First-principles data

With PBEsol, we obtain for AlGaN2 in R3m, #160 a softest optical mode frequency at q = 0 (negative if unstable) of 176.0 cm⁻¹.

Calculations on CO4Si in P321, #150 with LDA yield a volume per atom of 11.0 Å³ per atom.

With optB88-vdW, we obtain for CoGe2Pd3Si2 in Pm, #6 (pressure: 6 GPa) a calculated band-gap energy of 0.00 eV.

With PBE, we obtain for CMn2Ta3 in P4132, #213 a total magnetic moment per atom of 0.00 Bohr magnetons per atom.